CsKNa2Se2 (P4mm) by vdW-DF3-opt2 => volume 31.0 Å³ per atom
Ti8Ta6Al (R-3) by r2SCAN meta-GGA => volume 17.5 Å³ per atom
ScPd2AgGa2 (P-3m1) by r2SCAN meta-GGA => volume 16.4 Å³ per atom
LiTlSe2 (I-42d) by HSE06 hybrid DFT => volume 27.2 Å³ per atom
Mg4Zr4PdAu3In4 (P-43m) by r2SCAN meta-GGA => volume 20.0 Å³ per atom
TiTaMnIr (F-43m) by SevenNet-l3i5 (machine-learned potential) => volume 15.0 Å³ per atom
Ba3SrSnS5 (Cm) by r2SCAN meta-GGA => volume 30.7 Å³ per atom
MgTaVO6 (Cm) by rSCAN => volume 11.6 Å³ per atom
Zr3NiLi2Al3 (P-62m) by MACE-MPA-0 (machine-learned potential) => volume 16.7 Å³ per atom
Ir2PtGe4 (C2/m) by DFT (PBEsol) => volume 17.7 Å³ per atom
MgY4Te5 (I4/m) by PET-OMat-S (machine-learned potential) => volume 29.0 Å³ per atom
Mo3MnRu2 (P4/mmm) by r2SCAN meta-GGA => volume 14.7 Å³ per atom
Co4Si3Ge (Cm) by DFT-LDA => volume 11.6 Å³ per atom
Sn3Ge4C (P3m1) by r2SCAN meta-GGA => volume 24.0 Å³ per atom
MgZr6Sn (P-6m2) by SCAN+rVV10 => volume 22.1 Å³ per atom
cubic Rb3Bi (Fm-3m) by DFT (PBEsol) => volume 44.2 Å³ per atom